Computed values

Formula & Symmetry & Functional & min. S–1NN distance [Å] & Longest S–neighbour distance in the first coordination sphere [Å] \\
\hline
PtSn2Nb2S10 & Cm & PBE+D3(BJ) & 2.313 & 2.740 \\